Calculated properties

wurtzite GaN in P63mc, Al on Ga's site next to interstitial N, charge -1, C1 symmetry, local vibrational mode: the 8th highest of 8, in a phonon gap by r2SCAN => fractional contribution of the defect's aluminum atom to the kinetic energy of the mode 0.35, fractional contribution of the defect's nitrogen atom to the kinetic energy of the mode 0.10, fraction of the mode's kinetic energy on a Ga atom 2.12 Å from the defect's N atom 0.08, squared amplitude of the normalized mass-weighted eigenvector on a nearby Ga atom (larger value of 2 such atoms) 0.07, fractional contribution to the mode's kinetic energy from the larger contributor of 2 nitrogen atoms 1.93 Å from the defect's aluminum 0.06, fractional contribution to the kinetic energy of the mode from one nitrogen atom located 1.49 Å from the defect nitrogen 0.05
4H-SiC, H–vacancy complex (H(i)–V(Si)), 4H polytype, charge -1, C3v symmetry, local vibrational mode: the 2nd highest of 3, a bend or wag of H across its bond to C, 2-fold degenerate by r2SCAN (remark: the ground state's spin is unsure) => fractional contribution of the defect's hydrogen atom to the kinetic energy of the mode 0.70, fraction of the mode's kinetic energy on a C atom 1.10 Å from the defect's H atom 0.23
alpha-Al2O3 in R-3c, C on Al's site next to C on Al's site, charge -4, C1 symmetry, local vibrational mode: the highest of 5, shared by the defect's C and C by r2SCAN => modal KE fraction on the other defect C 0.48, mode kinetic energy fraction on one of the two defect C atoms 0.47, fraction of the mode's kinetic energy on one O atom 1.31 Å from the defect C atom 0.03, angle between the c axis and the displacement of the other of the two C atoms in the defect 66 deg
monoclinic HfO2, O–H complex (O(i)–H(i)), charge -1, C1 symmetry, local vibrational mode: the 3rd highest of 3, a bend or wag of H across its bond to O by r2SCAN (remark: may lie within the host's longitudinal optical band) => fractional contribution of the defect's hydrogen atom to the kinetic energy of the mode 0.80, fractional contribution of the defect's oxygen atom to the kinetic energy of the mode 0.11
monoclinic ZnGaInO4 in #10, substitutional N on the O site (N(O)), Ga and Zn ordered in rows, charge -1, Cs symmetry, local vibrational mode: the 2nd highest of 2 by r2SCAN (remark: may lie within the host's longitudinal optical band) => fractional contribution of the defect's nitrogen atom to the kinetic energy of the mode 0.31, squared amplitude of the normalized mass-weighted eigenvector on a nearby O atom (larger value of 2 such atoms) 0.18, mode kinetic energy fraction on the smaller contributor of 2 nearby O atoms 0.17
Si, B–Al complex (B(Si)–Al(Si)), charge -1, C3v symmetry, local vibrational mode: the only one, 2-fold degenerate by r2SCAN => fractional contribution of the defect's boron atom to the kinetic energy of the mode 0.79, fraction of the mode's kinetic energy on a Si atom 2.04 Å from the defect's B atom 0.07, kinetic energy fraction of the mode localized on the larger contributor of the 2 Si neighbors at 2.05 Å from the defect B 0.06, lower of the kinetic energy distribution (KED) fractions for the 2 silicon atoms 2.05 Å from the defect's boron 0.06
β-Si3N4 in P63/m, Hf on Si's site next to Si on N's site, charge +3, Cs symmetry, local vibrational mode: the 3rd highest of 3 found about its light atoms, mostly of atoms other than the defect's Si, in a phonon gap by r2SCAN (remark: further local modes may be missing; may lie within the host's longitudinal optical band) => fraction of the mode's kinetic energy on one N atom 1.87 Å from the defect Si atom 0.56, fraction of the mode's kinetic energy on one N atom 1.75 Å from the defect Si atom 0.07, squared amplitude of the mode's normalized mass-weighted eigenvector on one Si atom 2.48 Å from the defect's Si 0.04, fraction of the mode's kinetic energy on one N atom 1.66 Å from the defect Si atom 0.04, fractional contribution of the defect's silicon atom to the kinetic energy of the mode 0.02
AlAs, Si–O complex (Si(Al)–O(As)), charge +1, C3v symmetry, local vibrational mode: the 3rd highest of 5, in a phonon gap by r2SCAN => fractional contribution of the defect's oxygen atom to the kinetic energy of the mode 0.57, fraction of the mode's kinetic energy on an Al atom 1.92 Å from the defect's O (largest fraction among 3 such atoms) 0.06, proportion of the vibrational mode's kinetic energy carried by an Al neighbour 1.92 Å away from the O of the defect (2nd greatest share of 3 such neighbours) 0.06, fractional contribution to the mode's kinetic energy from the 3rd largest contributor of 3 aluminum atoms 1.92 Å from the defect's oxygen 0.06, angle between ⟨111⟩ and the displacement of the defect O atom 0 deg
alpha-quartz SiO2 in P3221, C on O's site next to N on O's site, charge 0, C1 symmetry, local vibrational mode: the highest of 2, in a phonon gap by r2SCAN => fraction of the mode's kinetic energy on a nearby O atom 0.44, fraction of the mode's kinetic energy on a Si atom 1.75 Å from the defect's N atom 0.13, fractional contribution of the defect's nitrogen atom to the kinetic energy of the mode 0.12, fractional contribution of the defect's carbon atom to the kinetic energy of the mode 0.10, fraction of the mode's kinetic energy on a Si atom 1.88 Å from the defect's C atom 0.07
Ge, Si–N complex (Si(Ge)–N(Ge)), at the measured lattice, charge +1, C3v symmetry, local vibrational mode: the 4th highest of 4, shared by the defect's N and Si by r2SCAN => fractional contribution of the defect's silicon atom to the kinetic energy of the mode 0.48, fractional contribution of the defect's nitrogen atom to the kinetic energy of the mode 0.14, mode KE fraction on one Ge at 2.48 Å from defect Si (max. of 3 values) 0.06, fraction of the mode's kinetic energy on a Ge atom 2.48 Å from the defect's Si atom (2nd largest fraction among 3 such atoms) 0.05, mode KE fraction on one Ge at 2.20 Å from defect N (max. of 3 values) 0.04, fraction of the mode's kinetic energy on a Ge atom 2.20 Å from the defect's N atom (2nd largest fraction among 3 such atoms) 0.04
ZnO, native O interstitial (O(i)), charge 0, C1 but nearly Cs symmetry, local vibrational mode: the 2nd highest of 4, mostly of atoms other than the defect's O by r2SCAN (remark: may lie within the host's longitudinal optical band) => fractional contribution to the kinetic energy of the mode from one oxygen atom located 1.47 Å from the defect oxygen 0.77, squared amplitude of the normalized mass-weighted eigenvector on a nearby Zn atom (larger value of 2 such atoms) 0.04, mode kinetic energy fraction on the smaller contributor of 2 nearby Zn atoms 0.03
monoclinic ZrO2, H–Sc complex (H(i)–Sc(Zr)), charge 0, C1 symmetry, local vibrational mode: the 2nd highest of 3, a bend or wag of H across its bond to O by r2SCAN => fractional contribution of the defect's hydrogen atom to the kinetic energy of the mode 0.88, fraction of the mode's kinetic energy on one O atom 0.98 Å from the defect H atom 0.05
bixbyite In2O3, vacancy–N complex (V(In)–N(O)), charge +4, C1 symmetry, local vibrational mode: the highest of 6 found about its light atoms by r2SCAN (remark: further local modes may be missing) => fractional contribution of the defect's nitrogen atom to the kinetic energy of the mode 0.71, fraction of the mode's kinetic energy on one O atom 1.23 Å from the defect N atom 0.17, fraction of the mode's kinetic energy on one O atom 1.24 Å from the defect N atom 0.12, angle between ⟨110⟩ and the displacement of the defect N atom 11 deg